Computed values

| crystal | case | theory | remark | relaxation volume ΔV_rel of the -1 charge state, Fermi energy at the valence band edge [Å3] | relaxation volume in charge state -1 with the Fermi level at the conduction band minimum [Å3] | minimum dE_f/dε over defect orientations for biaxial tensile strain in the (001) plane, q = -1, EF at the VBM [meV/%] | (dE_f/dε_∥)_max over orientations, (001) biaxial strain, tension positive, q = -1, EF = E_VBM [meV/%] | strain sensitivity of the defect formation energy under [110] uniaxial tensile stress, signed minimum over orientations (q = -1, Fermi level at VBM) [meV/%] | max. dE_f/dε over orientations (uniaxial stress ∥ [110], tensile ε > 0, q = -1, EF = E_VBM) [meV/%] |
|---|---|---|---|---|---|---|---|---|---|
| zinc-blende silicon carbide | B–vacancy complex (B_C–V_C), global-minimum configuration found for each charge state | HSE06 | not checked against measurements | 2.5 | 2.9 | -190 | 237 | -110 | 136 |